Calculated properties

freestanding ZrO2 membrane with (001) faces and 8 cation layers, derived from the polar oIII polymorph (Pca2_1), polar c axis, 2 H2O adsorbed on each surface per 27 Å² cell, surfaces labeled by the as-cut polarization; HSE06 on r2SCAN+rVV10 geometries (remark: the same calculation in r2SCAN+rVV10 missed its lab check; the film left that phase as it relaxed, and what it became depends on the search; rough, as the bare film leaves this phase); binding energy per adsorbed H2O relative to the pristine film (negative for favorable binding): -1.264 eV
freestanding Hf0.5Zr0.5O2 membrane with (001) faces and 6 cation layers, derived from the polar oIII polymorph (Pca2_1), alternating hafnium and zirconium planes, polar c axis, 2 HF taken up for every 26 Å² of each face, faces designated by the polarization as cut; LDA on r2SCAN+rVV10 geometries (remark: not checked against measurements; the film left that phase as it relaxed, and what it became depends on the search; rough, as the bare film leaves this phase); binding energy per adsorbed HF relative to the pristine film (negative for favorable binding): -2.637 eV
free-standing (011)-oriented film of polar orthorhombic HfO2 (Pmn21, 5 cation layers thick), indexed with a = 3.4 Å, b = 5.1 Å, c = 3.8 Å, 1 × (adsorbed F⁻ on the P+ face, F_O on the P− face) per 43 Å² cell; PBEsol on r2SCAN+rVV10 geometries (remark: not checked against measurements; includes the effect of the field from its faces' net charge; it may have no barrier to the lower form; rough, as the bare film leaves this phase; only metastable); total-energy change from the pristine slab per charge pair introduced at the surfaces, with HF as reactant and H2O as product (negative = exothermic): -0.417 eV